Task: estimate the MACE-MPA-0 (machine-learned potential) result for CoPt3Cu5 [Fmm2].
Answer: transverse wave speed cT in a polycrystalline solid 2.073 km s⁻¹ and Debye temperature from elastic constants 292.8 K

Task: estimate the r2SCAN meta-GGA result for Zr4Si5Ge3 [Cm].
Answer: transverse wave speed cT in a polycrystalline solid 4.009 km s⁻¹ and Debye temperature from elastic constants 509.4 K

Q: What does MACE-MPA-0 (machine-learned potential) give for WCo2Pt [Cmcm]?
A: The transverse wave speed cT in a polycrystalline solid is 2.989 km s⁻¹ and the Debye temperature from elastic constants is 422.1 K.

Q: What does PET-MAD-S 1.6 (machine-learned potential) give for SrCa3Sc2Ag8Ge6 [Fmm2]?
A: The transverse wave speed cT in a polycrystalline solid is 2.030 km s⁻¹ and the Debye temperature from elastic constants is 243.6 K.

Task: estimate the PET-OMat-S (machine-learned potential) result for Pd2NiPt3Si4 [Amm2].
Answer: transverse wave speed cT in a polycrystalline solid 1.767 km s⁻¹ and Debye temperature from elastic constants 246.3 K

Q: What does PET-OMat-S+D3(BJ) (machine-learned potential) give for Cu2AgTaSSe3 [Cm]?
A: The transverse wave speed cT in a polycrystalline solid is 1.698 km s⁻¹ and the Debye temperature from elastic constants is 197.9 K.

Task: estimate the GGA-PBEsol result for RbLiZnO2 [C2/m].
Answer: transverse wave speed cT in a polycrystalline solid 2.561 km s⁻¹ and Debye temperature from elastic constants 357.2 K

Task: estimate the r2SCAN meta-GGA result for Y6Zn3SiGe2 [C2/m].
Answer: transverse wave speed cT in a polycrystalline solid 2.502 km s⁻¹ and Debye temperature from elastic constants 295.8 K

Q: What does PET-OMat-S+D3(BJ) (machine-learned potential) give for Al3GaSe4TeS [Pm]?
A: The transverse wave speed cT in a polycrystalline solid is 2.236 km s⁻¹ and the Debye temperature from elastic constants is 245.1 K.

Task: estimate the GGA-PBEsol result for CoPd4Ni3 [P3m1].
Answer: transverse wave speed cT in a polycrystalline solid 2.602 km s⁻¹ and Debye temperature from elastic constants 373.1 K

Task: estimate the PET-MAD-S 1.6 (machine-learned potential) result for Cu3IrIn8 [Pm-3m].
Answer: transverse wave speed cT in a polycrystalline solid 1.860 km s⁻¹ and Debye temperature from elastic constants 225.0 K

Task: estimate the MACE-MPA-0 (machine-learned potential) result for Ti5VPd3 [Fmm2].
Answer: transverse wave speed cT in a polycrystalline solid 2.537 km s⁻¹ and Debye temperature from elastic constants 339.5 K

Task: estimate the MACE-MPA-0 (machine-learned potential) result for TaRhCu2Ni2 [Imm2].
Answer: transverse wave speed cT in a polycrystalline solid 2.799 km s⁻¹ and Debye temperature from elastic constants 400.6 K

Task: estimate the GGA-PBEsol result for AlIn3N4 [Amm2].
Answer: transverse wave speed cT in a polycrystalline solid 3.000 km s⁻¹ and Debye temperature from elastic constants 408.3 K

Task: estimate the EAM (force field) result for FePd4Co3Pt [Cm].
Answer: transverse wave speed cT in a polycrystalline solid 2.301 km s⁻¹ and Debye temperature from elastic constants 325.7 K

Q: What does GGA-PBEsol give for ZnHg3S2Se2 [C2]?
A: The transverse wave speed cT in a polycrystalline solid is 1.577 km s⁻¹ and the Debye temperature from elastic constants is 179.8 K.

Q: What does GGA-PBEsol give for VHfTaO6 [P4_2nm]?
A: The transverse wave speed cT in a polycrystalline solid is 3.452 km s⁻¹ and the Debye temperature from elastic constants is 510.5 K.

Q: What does PET-OMAD-S (machine-learned potential) give for BaSrGeAs2 [P2_1]?
A: The transverse wave speed cT in a polycrystalline solid is 2.042 km s⁻¹ and the Debye temperature from elastic constants is 220.4 K.

Q: What does PET-OMat-S (machine-learned potential) give for Hf2Bi3Sb3 [Cm]?
A: The transverse wave speed cT in a polycrystalline solid is 1.528 km s⁻¹ and the Debye temperature from elastic constants is 170.2 K.

Task: estimate the PET-OMat-S (machine-learned potential) result for Sc2Hf5ZrN8 [I4/mmm].
Answer: transverse wave speed cT in a polycrystalline solid 3.841 km s⁻¹ and Debye temperature from elastic constants 558.9 K

Q: What does GGA-PBEsol give for GaAl4N5 [Immm]?
A: The transverse wave speed cT in a polycrystalline solid is 6.550 km s⁻¹ and the Debye temperature from elastic constants is 1052 K.

Q: What does MACE-MPA-0 (machine-learned potential) give for Sc2Pt10SbAs [I4/mmm]?
A: The transverse wave speed cT in a polycrystalline solid is 1.957 km s⁻¹ and the Debye temperature from elastic constants is 253.8 K.

Task: estimate the GGA-PBEsol result for YIn2Sc3Pd6 [Immm].
Answer: transverse wave speed cT in a polycrystalline solid 2.046 km s⁻¹ and Debye temperature from elastic constants 263.4 K

Q: What does PET-OMat-S (machine-learned potential) give for Cs3RbCd2Pb2 [Pm]?
A: The transverse wave speed cT in a polycrystalline solid is 1.002 km s⁻¹ and the Debye temperature from elastic constants is 90.58 K.